First-principles data

1. electron-impact dissociative attachment of (SiCl3)2O gas forming SiCl3OSiCl2 and Cl⁻, parent molecule: hexachlorodisiloxane: r²SCAN-D4//ωB97X-D3(BJ) (remark: not checked against measurements) thermochemical threshold energy at 0 K 1.11 eV
2. the gas-phase dissociative electron attachment e⁻ + 4-FC6H4NH2 → C6H6N⁻ (SMILES Nc1cc[c]cc1) + F, parent molecule: 4-fluoroaniline: ωB97M-V//ωB97X-D3(BJ) (remark: not checked against measurements) thermochemical threshold energy at 0 K 4.48 eV
3. gas-phase dissociative ionization e⁻ + Mg(NMe2)(OH) → Mg(OH)⁺ + NMe2 + 2 e⁻: B2GP-PLYP-D3(BJ)//ωB97X-D3(BJ) (remark: not checked against measurements) thermochemical threshold energy at 0 K 10.30 eV
4. gas-phase dissociative ionization e⁻ + Si(SiMe3)Cl3 → SiCl3 + SiMe3⁺ + 2 e⁻: PBE0-D3(BJ)//ωB97X-D3(BJ) (remark: not checked against measurements) thermochemical threshold energy at 0 K 9.71 eV
5. dissociative (e,2e) reaction of gas-phase SiFClBrI leading to neutral SiFBrI and the Cl⁺ ion: PBE0-D3(BJ)//ωB97X-D3(BJ) (remark: not checked against measurements) thermochemical threshold energy at 0 K 17.46 eV
6. the gas-phase dissociative ionization e⁻ + AlMe(OMe) → AlMe⁺ + OCH3 + 2 e⁻: B2GP-PLYP-D3(BJ)//ωB97X-D3(BJ) (remark: not checked against measurements) thermochemical threshold energy at 0 K 11.11 eV
7. gas-phase dissociative electron attachment e⁻ + GaH(NEtMe) → GaH⁻ + NEtMe: r²SCAN-D4//ωB97X-D3(BJ) (remark: not checked against measurements) thermochemical threshold energy at 0 K 1.38 eV
8. electron-impact dissociative attachment of SbF2Cl gas forming SbF2 and Cl⁻: B2GP-PLYP-D3(BJ)//ωB97X-D3(BJ) (remark: not checked against measurements) thermochemical threshold energy at 0 K 0.06 eV
9. the gas-phase dissociative ionization e⁻ + (SiMeCl2)2 → CH3SiClSiCl2CH3 + Cl⁺ + 2 e⁻, parent molecule: 1,1,2,2-tetrachloro-1,2-dimethyldisilane: CCSD(T)//ωB97X-D3(BJ) (remark: not checked against measurements) thermochemical threshold energy at 0 K 17.62 eV
10. electron ionization of gaseous SiCl(NH2)3 with neutral loss of SiCl(NH2)2 to leave NH2⁺ and 2 free electrons: B2GP-PLYP-D3(BJ)//ωB97X-D3(BJ) (remark: not checked against measurements) thermochemical threshold energy at 0 K 15.79 eV
11. gas-phase dissociative electron attachment e⁻ + InMe3(SMe2) → InMe2(SMe2)⁻ (as loosely held pieces) + CH3: ωB97M-V//ωB97X-D3(BJ) (remark: not checked against measurements) thermochemical threshold energy at 0 K 1.80 eV
12. gas-phase dissociative ionization e⁻ + WCl5(NCMe) → WCl4(NCMe) + Cl⁺ + 2 e⁻, NCMe: acetonitrile: ωB97M-V//ωB97X-D3(BJ) (remark: not checked against measurements) thermochemical threshold energy at 0 K 15.44 eV
13. gas-phase ion-pair formation e⁻ + Ti(NCO)(OMe)3 → Ti(NCO)(OMe)2⁺ + OCH3⁻ + e⁻: B2GP-PLYP-D3(BJ)//ωB97X-D3(BJ) (remark: not checked against measurements) thermochemical threshold energy at 0 K 9.72 eV
14. Rh(allyl)(g) + e⁻ → Rh(g) + allyl⁻(g): PBE0-D3(BJ)//ωB97X-D3(BJ) (remark: not checked against measurements; a ground state's spin is unsure; an atom's spin-orbit lowering may be too small) thermochemical threshold energy at 0 K 2.48 eV
15. formation of a rearranged CFICF⁺ ion via e⁻ + C2F3I → CFICF⁺ + F + 2e⁻ in the gas phase, parent molecule: trifluoroiodoethylene: B2GP-PLYP-D3(BJ)//ωB97X-D3(BJ) (remark: this method's mean absolute error is over its lab check's limit) thermochemical threshold energy at 0 K 14.26 eV
16. gas-phase dissociative ionization e⁻ + NEt2 → CH3CH2NCH2 + CH3⁺ + 2 e⁻, parent molecule: diethylaminyl radical: B2GP-PLYP-D3(BJ)//ωB97X-D3(BJ) (remark: not checked against measurements) thermochemical threshold energy at 0 K 10.70 eV
17. the gas-phase dissociative ionization e⁻ + Ti(OEt)3 → Ti(OEt)2⁺ + OEt + 2 e⁻: B2GP-PLYP-D3(BJ)//ωB97X-D3(BJ) (remark: not checked against measurements; a structure keeps a stray imaginary mode) thermochemical threshold energy at 0 K 10.86 eV
18. the gas-phase ion-pair formation e⁻ + SnOF2 → SnF2⁺ + O⁻ + e⁻: r²SCAN-D4//ωB97X-D3(BJ) (remark: not checked against measurements) thermochemical threshold energy at 0 K 11.48 eV
19. gas-phase ion-pair formation e⁻ + InMe2(SMe) → InMe(SMe)⁺ + CH3⁻ + e⁻: B2GP-PLYP-D3(BJ)//ωB97X-D3(BJ) (remark: not checked against measurements) thermochemical threshold energy at 0 K 8.92 eV
20. electron ionization of gaseous HfCl(OH)2 with neutral loss of HfCl(OH) to leave OH⁺ and 2 free electrons: B2GP-PLYP-D3(BJ)//ωB97X-D3(BJ) (remark: not checked against measurements; the spin-orbit correction may lower a closed shell slightly too much) thermochemical threshold energy at 0 K 18.49 eV
21. dissociative (e,2e) reaction of gas-phase IrI(CO)2 leading to neutral Ir(CO)2 and the I⁺ ion: r²SCAN-D4//ωB97X-D3(BJ) (remark: not checked against measurements; includes a large, rough spin-orbit shift) thermochemical threshold energy at 0 K 13.42 eV
22. dissociative ionization of gaseous W(C2H4)(CO)5 to W(CO)5⁺ + C2H4 + 2e⁻ by electron impact: PBE0-D3(BJ)//ωB97X-D3(BJ) (remark: not checked against measurements) thermochemical threshold energy at 0 K 9.81 eV
23. the gas-phase dissociative ionization e⁻ + P(OH) → P + OH⁺ + 2 e⁻: CCSD(T)//ωB97X-D3(BJ) (remark: not checked against measurements) thermochemical threshold energy at 0 K 16.56 eV
24. dissociative (e,2e) reaction of gas-phase SiFClBr leading to neutral SiFCl and the Br⁺ ion: PBE0-D3(BJ)//ωB97X-D3(BJ) (remark: not checked against measurements) thermochemical threshold energy at 0 K 13.99 eV
25. the gas-phase dissociative ionization e⁻ + C2F4 → CF2⁺ + CF2 + 2 e⁻, parent molecule: tetrafluoroethylene: B2GP-PLYP-D3(BJ)//ωB97X-D3(BJ) (remark: this method's mean absolute error is over its lab check's limit) thermochemical threshold energy at 0 K 14.23 eV
26. the gas-phase dissociative ionization e⁻ + Rh(acac)2 → Rh(acac) + acac⁺ (rearranged) + 2 e⁻, acac: acetylacetonato: B2GP-PLYP-D3(BJ)//ωB97X-D3(BJ) (remark: not checked against measurements; a ground state's spin is unsure) thermochemical threshold energy at 0 K 12.51 eV
27. gas-phase dissociative electron attachment e⁻ + SiMe2I2 → SiMeI2⁻ + CH3: B2GP-PLYP-D3(BJ)//ωB97X-D3(BJ) (remark: not checked against measurements) thermochemical threshold energy at 0 K 1.16 eV
28. gas-phase dissociative ionization e⁻ + Ru(chd) → Ru + chd⁺ + 2 e⁻, chd: 1,3-cyclohexadiene: r²SCAN-D4//ωB97X-D3(BJ) (remark: not checked against measurements; an atom's spin-orbit lowering may be too small) thermochemical threshold energy at 0 K 10.17 eV
29. gas-phase dissociative ionization e⁻ + Rh(Me-amd)(C2H4)2 → Rh(C2H4)2⁺ + Me-amd + 2 e⁻, Me-amd: N,N'-dimethylacetamidinato: ωB97M-V//ωB97X-D3(BJ) (remark: not checked against measurements; a ground state's spin is unsure) thermochemical threshold energy at 0 K 10.11 eV
30. electron-impact dissociative attachment of AlH2(NCO) gas forming AlH(NCO) and H⁻: B2GP-PLYP-D3(BJ)//ωB97X-D3(BJ) (remark: not checked against measurements) thermochemical threshold energy at 0 K 3.01 eV
31. the gas-phase ion-pair formation e⁻ + SiH(OSiH3) → Si(OSiH3)⁺ + H⁻ + e⁻: ωB97M-V//ωB97X-D3(BJ) (remark: not checked against measurements) thermochemical threshold energy at 0 K 8.48 eV
32. gas-phase dissociative electron attachment e⁻ + TaCl(NMe2) → TaCl⁻ + NMe2: B2GP-PLYP-D3(BJ)//ωB97X-D3(BJ) (remark: not checked against measurements; a ground state's spin is unsure) thermochemical threshold energy at 0 K 3.24 eV